Calculated properties

1. SrSiF6 (Cmc2_1, orthorhombic), start: r²SCAN: G0W0 from r2SCAN minimum over k of E_c(k) − E_v(k) in r2SCAN-based G0W0 12.81 eV, difference between the direct and fundamental band gaps (G0W0 from r2SCAN) 0.00 eV
2. CoFeO2 (I4_1/amd, tetragonal): r2SCAN+U largest atomic magnetic moment 3.38 μB, magnetisation μ_0M 0.29 T, FM stabilisation energy against the most favourable competing order -43 meV per magnetic atom